| formula | symmetry | system | method | largest screened d-shell local moment in the paramagnetic phase [μ_B] | largest instantaneous d-electron local moment [μ_B] |
|---|---|---|---|---|---|
| W2MoReS8 | Imm2 | Bi substituting for W, 1 in 4 | PBEsol+DMFT | 0.147 | 1.740 |
| manganese aluminum (MnAl) | Pm-3m | Zn_Al defect, 1-in-16 replacement | PBEsol+DMFT | 2.608 | 2.992 |